{"compound": "VNbS4", "space_group": "Cmmm", "system": "(010) face, 12.4 Å slab", "method": "PBE", "N(E) within ~0.2 eV of EF [states/eV per atom]": 0.680}
{"compound": "Cu2GaBi", "space_group": "P-6m2", "system": "(11-20) face, 4.1 Å slab", "method": "PBEsol", "calculated VBM–CBM gap [eV]": 0.00}
{"compound": "Ni3SO6", "space_group": "R3", "method": "r2SCAN+rVV10", "remark": "not the ground state", "max. atomic spin moment ms [Bohr magnetons]": 1.650}
{"compound": "LiSbTe2", "space_group": "P-3m1", "method": "PBE", "remark": "doubtful: it includes the strain energy of another functional's geometry", "heat of formation [eV atom⁻¹]": -0.43}